Simulation summary

We ran DFT (PBEsol) on the (010) face of InPd4Sb3 (space group Imm2) (5.6 Å film) and found that its surface energy is 1.25 J/m².

We ran DFT (PBEsol) on CrFeGeRu (space group R3m) and found that its computed gap between filled and empty levels is 0.136 eV.

When Ti substituting for Zr (site 3 of 3) in HfZr3C2N2 (space group Pmm2) (1 in 12) is calculated with r²SCAN+SOC, the density of states within about 0.4 eV of the Fermi level is 0.231 states/eV per atom.

We ran r2SCAN meta-GGA on As3Cd2Cs4Mg2Sb (space group Fmm2) and found that its volume is 32.9 Å³ per atom.

We ran DFT (PBEsol) on the (10-10) face of Ag2In4LaPd (space group R-3m) (4.0 Å film) and found that its density of states within about 0.2 eV of the Fermi level is 0.861 states/eV per atom.

We ran HSE06 hybrid DFT on a neutral selenium-on-tellurium antisite (site 2 of 2) in SeSn4Te3 (space group Cmmm) (32-atom cell, from the pure elements) (remark: doubtful: it includes the strain energy of another functional's geometry) and found that its formation energy is -0.25 eV.

When CoPdP (space group P4/nmm) is calculated with HSE06 hybrid DFT, the density of states within about 0.4 eV of the Fermi level is 0.190 states/eV per atom.

When GeHf3Nb3Si2 (space group P-62m) is calculated with r2SCAN meta-GGA, the lattice constant a is 7.147 Å, the lattice constant c is 3.628 Å, the density is 9.757 g/cm³, the mean distance to the nearest neighbour is 2.691 Å and the mean distance from Hf to its 12 nearest neighbours is 2.969 Å.

We ran r²SCAN+rVV10 on the (11-20) face of GeNiZr (space group P63mc) (8.1 Å film) and found that its surface energy is 2.47 J/m².

When the (110) face of AlBi2In (space group I-42d) (4.6 Å film) is calculated with DFT (PBEsol), the computed smallest direct gap is 1.109 eV.

When a neutral tin interstitial in Ir2La5Sn (space group Fmmm) (32-atom cell, from the pure elements) is calculated with PET-OMAD-S (machine-learned potential), the formation energy is 0.01 eV.

When Cl substituting for F (next to 4 Rb) in Rb3PdF5 (space group P4/mbm) (1 in 20) is calculated with DFT (PBEsol), the computed widest gap near the Fermi level is 2.263 eV and the computed gap between filled and empty levels is 2.263 eV.

When the (101) face of Cr4FeNb5 (space group P4/mmm) (6.0 Å film) is calculated with r2SCAN meta-GGA, the computed band gap is 0.00 eV.

We ran OFR2 on substitutional niobium on the tellurium site in Fr4O5Te (space group I4) (1 in 4) (remark: doubtful: the cell's symmetry or starting geometry may have kept it from a lower structure) and found that its largest spin moment on one atom is 0.224 μB.

We ran DFT (PBEsol) on a neutral oxygen vacancy in BaInO6Te (space group P312) (27-atom cell) and found that its density of states within about 0.4 eV of the Fermi level is 0.568 states/eV per atom.

When substitutional sulfur on the antimony site (next to 4 Ga) in Al2Ga3P3Sb2 (space group R3m) (1 in 8) is calculated with MS-PBEl, the density of states within about 0.4 eV of the Fermi level is 0.158 states/eV per atom.

When substitutional palladium on the copper site in AgCuNiSn (space group Ama2) (1 in 8) is calculated with DFT (PBEsol), the substitution energy is -0.78 eV.

When Al2B3Ga2InP8 (space group P2) is calculated with DFT-LDA (remark: doubtful: it includes the strain energy of another functional's geometry), the formation energy is -0.21 eV per atom.

We ran WC on the (010) face of Ir5Ta (space group Cmmm) (17.4 Å film) and found that its density of states within about 0.2 eV of the Fermi level is 0.816 states/eV per atom.

When Cu substituting for Zn (site 2 of 2) in MgZn3Te4 (space group Amm2) (1 in 12) is calculated with r2SCAN meta-GGA, the substitution energy is 1.47 eV.

When substitutional iodine on the chlorine site in Cl2CuO2Sr2 (space group I4/mmm) (1 in 10) is calculated with BEEF-vdW (remark: doubtful: it includes the strain energy of another functional's geometry), the substitution energy is 1.43 eV.

When AlCNZr3 (space group P-3m1) is calculated with HSEsol, the density of states within about 0.4 eV of the Fermi level is 0.310 states/eV per atom.

We ran r²SCAN+D3(BJ)-ATM on substitutional scandium on the calcium site in Al2CaO4 (space group P21/m) (1 in 4) and found that its net spin moment of the cell is 1 μB and its largest spin moment on one atom is 0.591 μB.

When PtNiPb2O6 (space group R3) is calculated with WC (remark: not the ground state), the density of states within about 0.4 eV of the Fermi level is 0.371 states/eV per atom, the spin polarisation near the Fermi level is -31.01 % and the largest spin moment on one atom is 1.374 μB.

When a neutral S-on-Se antisite in LiTlSSe (space group I212121) (32-atom cell, from the pure elements) is calculated with HSE06 hybrid DFT, the formation energy is 0.00 eV.

We ran HSE06 hybrid DFT on the (11-20) face of HgSe2Te3Zn4 (space group R3m) (8.5 Å film) and found that its computed smallest direct gap is 2.199 eV.

When a 2D form of Hf2S4Se2Sn (space group Cm) (2 layers) is calculated with r²SCAN+D3(BJ), the cleavage energy is 0.31 J/m².

When AgGaOS (space group P21/c) is calculated with r2SCAN meta-GGA, the electron effective mass is 0.33 electron masses.

When bulk Sn (α, Fd-3m) is measured, the band gap is 0.0 eV (300 K). When the (001) face of bct Sn (space group I4/mmm) (21.9 Å film) is calculated with WC, the computed band gap is 0.00 eV.

We ran HISS on substitutional iodine on the selenium site in SeTeY2 (space group P63/mmc) (1 in 8) and found that its density of states within about 0.4 eV of the Fermi level is 0.322 states/eV per atom.

When Al2InTi3 (space group P4/mmm) is calculated with DFT (PBEsol), the density of states within about 0.4 eV of the Fermi level is 0.851 states/eV per atom.

When Pd substituting for Pt in Co7Pt (space group Fm-3m) (1 in 4) is calculated with PBEsol+DMFT, the largest lasting moment of a d shell in the paramagnet is 1.082 μB and the largest instantaneous moment of a d shell is 1.724 μB.